Computed values

[r2SCAN meta-GGA] Au6CaMg2 [Immm, No. 71]: calculated energy band gap = 0.00 eV
[r2SCAN meta-GGA] Ba2LaZn6 [P6/mmm]: abs(C_Q) for La = 53.3 MHz, highest La NQR frequency = 11.4 MHz, EFG tensor eigenvalue V_zz for Zn = 8.08 ×10²¹ V/m², EFG asymmetry (Zn) = 0.18, abs(C_Q) for Zn = 23.8 MHz, highest Zn NQR frequency = 7.11 MHz
[r2SCAN meta-GGA] LuZn3GaO6 [R3m]: mean atoms-in-molecules (AIM) charge on Lu = 2.18 e, mean atoms-in-molecules (AIM) charge on Zn = 1.30 e, mean atoms-in-molecules (AIM) charge on Ga = 1.96 e, mean atoms-in-molecules (AIM) charge on O = -1.34 e
[r2SCAN meta-GGA] Pd8Sb2Sn [C2/m, No. 12]: D(E_F) = 0.37 per eV per atom
[r2SCAN meta-GGA] LuMo6Se8 [R-3]: Re ε_r at 633 nm wavelength = 24, dielectric loss factor ε″ at 633 nm wavelength = 11
[r2SCAN meta-GGA] ordered W0.8Mo0.2 [I4/m, No. 87]: C16 = -15.4 GPa
[r2SCAN meta-GGA] Ga3PtTa2 [P63/mmc, No. 194]: L* (CIELAB colour) = 75, a* = -1, yellowness (b*) = -2, CIELAB chroma C* = 2
[r2SCAN meta-GGA] Fe14GaIr [Cmmm, No. 65]: 3d-projected local density of states at the Fermi level per eV per iron atom = 0.46, 5d-projected local density of states at the Fermi level per eV per iridium atom = 0.33, 4s-projected local density of states at the Fermi level per eV per gallium atom = 0.078, 4p-projected local density of states at the Fermi level per eV per gallium atom = 0.19